DFT results

r²SCAN shifted to the HSE06 gap gives scheelite-type LuVO4 (space group I41/a) a zero-frequency electronic refractive index of 2.22, a high-frequency dielectric constant ε_∞ of 4.92, a refractive index at a wavelength of 589 nm of 2.29, a birefringence Δn at long wavelengths of 0.135, a Δn at 589 nm of 0.151 and an Abbe no. of 24.